Calculated properties

1. orthorhombic ScTeI in Pmmn: DFT-r2SCAN ε$_{∞}$ (r2SCAN) 7.74
2. CdO2Sr in R-3m: DFT-r2SCAN ε$_{∞}$ (r2SCAN) 4.34